Calculated properties

Mg<sub>7</sub>S<sub>3</sub>Te<sub>4</sub> [Imm2, no. 44]
functional: r2SCAN
lowest zone-centre optic mode frequency (negative when imaginary): 34.43 cm-1

ordered BeCd<sub>0.5</sub>Zn<sub>0.5</sub>Te<sub>2</sub> [P3m1, no. 156]
functional: PBEsol
lowest zone-centre optic mode frequency (negative when imaginary): 28.18 cm-1
orientationally averaged electronic relative permittivity ε<sub>r</sub>,∞: 8.129
directionally averaged long-wavelength refractive index: 2.851

Cu<sub>2</sub>PtIn [I4/mmm, no. 139]
functional: PBEsol
lowest zone-centre optic mode frequency (negative when imaginary): 89.04 cm-1

InGa5N5As [P3m1]
functional: PET-OMat-S+D3(BJ) (machine-learned potential)
lowest zone-centre optic mode frequency (negative when imaginary): 44.81 cm-1